Computed values

r2SCAN meta-GGA predicts that RbMoO6As [#70] has a Vzz(Rb) of -4.01 ×10²¹ V/m², a rubidium electric field gradient (EFG) asymmetry parameter of 0.18, an absolute value of the nuclear quadrupole coupling constant of rubidium of 13.0 MHz, a highest-frequency Rb NQR line of 6.52 MHz, a Vzz(Mo) of -5.35 ×10²¹ V/m² and a molybdenum electric field gradient (EFG) asymmetry parameter of 0.58.
r2SCAN meta-GGA gives Al2Cu5Si [#139] a Vzz(Al) of 0.07 ×10²¹ V/m², an aluminum electric field gradient (EFG) asymmetry parameter of 0.00, an absolute value of the nuclear quadrupole coupling constant of aluminum of 0.258 MHz, a highest-frequency Al NQR line of 0.077 MHz, a Vzz(Si) of 0.82 ×10²¹ V/m² and a silicon electric field gradient (EFG) asymmetry parameter of 0.00.
r2SCAN meta-GGA gives Sn3NbLa [#194] a Vzz(La) of -3.19 ×10²¹ V/m², a lanthanum electric field gradient (EFG) asymmetry parameter of 0.00, an absolute value of the nuclear quadrupole coupling constant of lanthanum of 15.9 MHz, a highest-frequency La NQR line of 3.40 MHz, a Vzz(Nb) of -7.98 ×10²¹ V/m² and a niobium electric field gradient (EFG) asymmetry parameter of 0.00.
r2SCAN meta-GGA gives Nb2GaS4 [#44] a Vzz(Ga) of 1.66 ×10²¹ V/m², a gallium electric field gradient (EFG) asymmetry parameter of 0.96, an absolute value of the nuclear quadrupole coupling constant of gallium of 6.85 MHz, a highest-frequency Ga NQR line of 3.91 MHz, a Vzz(Nb) of -4.32 ×10²¹ V/m² and a niobium electric field gradient (EFG) asymmetry parameter of 0.03.
r²SCAN+rVV10 gives Na2RbCsI4 [#10] a Vzz(Cs) of -5.37 ×10²¹ V/m², a cesium electric field gradient (EFG) asymmetry parameter of 0.26, an absolute value of the nuclear quadrupole coupling constant of cesium of 0.445 MHz, a highest-frequency Cs NQR line of 0.095 MHz, a Vzz(Rb) of -2.63 ×10²¹ V/m² and a rubidium electric field gradient (EFG) asymmetry parameter of 0.19.
r2SCAN meta-GGA gives SnGaCa2 [#38] a Vzz(Ga) of -2.61 ×10²¹ V/m², a gallium electric field gradient (EFG) asymmetry parameter of 0.11, an absolute value of the nuclear quadrupole coupling constant of gallium of 10.8 MHz, a highest-frequency Ga NQR line of 5.41 MHz, a Vzz(Sn) of -6.46 ×10²¹ V/m² and a tin electric field gradient (EFG) asymmetry parameter of 0.97.
r²SCAN+U predicts that Li2PuF8 [I4/mmm] has a Vzz(Li) of 0.013 ×10²¹ V/m², a lithium electric field gradient (EFG) asymmetry parameter of 0.75, an absolute value of the nuclear quadrupole coupling constant of lithium of 0.012 MHz, a highest-frequency Li NQR line of 0.007 MHz, a Vzz(F) of 10.9 ×10²¹ V/m² and a fluorine electric field gradient (EFG) asymmetry parameter of 0.20.
r2SCAN meta-GGA predicts that Pt4Pd4Co [#139] has a Vzz(Co) of -2.48 ×10²¹ V/m², a cobalt electric field gradient (EFG) asymmetry parameter of 0.00, an absolute value of the nuclear quadrupole coupling constant of cobalt of 25.1 MHz, a highest-frequency Co NQR line of 5.39 MHz, a Vzz(Pd) of 1.26 ×10²¹ V/m² and a palladium electric field gradient (EFG) asymmetry parameter of 0.05.
r2SCAN meta-GGA gives Ni4GaSn [Pmc21] a Vzz(Ga) of 5.58 ×10²¹ V/m², a gallium electric field gradient (EFG) asymmetry parameter of 0.24, an absolute value of the nuclear quadrupole coupling constant of gallium of 23.1 MHz, a highest-frequency Ga NQR line of 11.7 MHz, a Vzz(Sn) of 6.70 ×10²¹ V/m² and a tin electric field gradient (EFG) asymmetry parameter of 0.04.
r2SCAN meta-GGA predicts that PtCa2K3O6 [#12] has a Vzz(Ca) of 3.53 ×10²¹ V/m², a calcium electric field gradient (EFG) asymmetry parameter of 0.11, an absolute value of the nuclear quadrupole coupling constant of calcium of 3.48 MHz and a highest-frequency Ca NQR line of 0.745 MHz.
r²SCAN+rVV10 predicts that CrCu2Te4 [#121] has a Vzz(Cu) of -1.77 ×10²¹ V/m², a copper electric field gradient (EFG) asymmetry parameter of 0.32, an absolute value of the nuclear quadrupole coupling constant of copper of 9.40 MHz, a highest-frequency Cu NQR line of 4.78 MHz, a Vzz(Cr) of 0.97 ×10²¹ V/m² and a chromium electric field gradient (EFG) asymmetry parameter of 0.26.
r²SCAN+rVV10 predicts that LiCs2As [#63] has a Vzz(Cs) of -7.29 ×10²¹ V/m², a cesium electric field gradient (EFG) asymmetry parameter of 0.43, an absolute value of the nuclear quadrupole coupling constant of cesium of 0.604 MHz, a highest-frequency Cs NQR line of 0.127 MHz, a Vzz(Li) of -0.45 ×10²¹ V/m² and a lithium electric field gradient (EFG) asymmetry parameter of 0.08.